- (-111)-oriented monoclinic ZrO2 after surface hydroxylation (4.5 × 10¹⁴ OH/cm² in bridging sites), surface Zr atom (bonded to 6 O, and to N of the adsorbate; 1.5 Å below the adsorbate-free surface's top heavy atom) beside intact adsorbed SiMe3(NMe2), coverage 0.75 per nm²: r2SCAN ΔSCF on r2SCAN+rVV10 geometries (remark: its lab check passed, but had no case like this; its calibration, in a metal, may not carry over; a bond of the surface opens; less sure for a transition metal in a compound) Zr 3d5/2 XPS peak position on a binding-energy scale zeroed at the adsorbate-free surface's vacuum level and calibrated with one measured line 186.01 eV